Calculated properties

Pd4Hf3As4 (Pm); r²SCAN; elastic constant (C46) -0.1 GPa
AuAgSe2 (C2/m); r²SCAN; elastic constant (C46) 3.5 GPa